Calculated properties

r2SCAN+SOC run on Ga5N8Sc3 (P3m1) finished: mean electron mass = 0.23 m_e
PET-OMat-S (machine-learned potential) run on Br6K2Se (Fm-3m), +1% uniaxial strain along [110], other dimensions held finished: energy relative to the unstrained cell = 0.149 meV/atom, uniaxial stress, positive in tension = 0.146 GPa
DFT (LDA) run on h-BN (remark: doubtful) finished: hole mass (harmonic mean over directions) = 0.955 m_e
PBE+D3(BJ) run on S4SnW (P-6m2) finished: lattice constant a = 3.361 Å, lattice constant c = 11.97 Å, density = 6.106 g/cm³, mean distance to the nearest neighbour = 2.500 Å, shortest distance from S to its first shell of neighbours = 2.457 Å, longest distance from S to its first shell of neighbours = 2.543 Å
DFT-PBEsol run on NaCrO2 (C2/m), +3% uniaxial strain along [001], other dimensions held finished: hole mass (harmonic mean over directions) = 2.394 m_e, largest spin moment on one atom = 2.693 μB, energy relative to the unstrained cell = 5.534 meV/atom, uniaxial stress, positive in tension = 6.116 GPa
DFT (LDA) run on Co4Fe3 (R-3m), +2.4% uniaxial strain along [11-20], other dimensions held finished: mean distance to the nearest neighbour = 2.374 Å, shortest distance from Fe to its first shell of neighbours = 2.365 Å, longest distance from Fe to its first shell of neighbours = 2.440 Å
DFT (LDA) run on TiCrS3 (R3c) finished: calculated band gap = 0.00 eV
DFT-PBE run on C2Cr6Lu3Ni (Cmcm) finished: largest spin moment on one atom = 1.980 μB
DFT-PBE run on GePt6Sb (I4mm) finished: energy of formation = -0.18 eV/atom
WC run on As4GaIn3 (R3m) finished: volume = 27.4 Å³/atom
DFT-PBEsol run on O6Sn3Ti (P4/mmm) finished: energy of formation = -1.83 eV/atom
LAK run on O4VW (P2_1/c) (remark: doubtful: it includes the strain energy of another functional's geometry) finished: energy of formation = -2.53 eV/atom